Calculated properties

Formula & Space group & Functional & Total magnetic moment per atom [μ_B/atom] \\
\hline
RbPO₂F₂ & #62 & DFT (r2SCAN) & 0.00 \\